The initial uptake of tetrakis(dimethylamido)hafnium after the inhibitor trimethoxy(propyl)silane (100 Pa; a full layer wherever it stays) on bare W(110) versus AlN(0001), with NH2 on three in four of the top Al atoms and NH3 on the rest (precursor at 10 Pa) was studied in transition-state theory on r2SCAN+rVV10 (no better than guessing on published processes) (remark: this method missed its lab check on sticking probabilities; first steps on ideal surfaces, not a film's selectivity; this approach missed its lab check on selectivity), where its decadic logarithm of the uptake rate ratio r(W(110))/r(AlN) at 150 °C equals -7.4.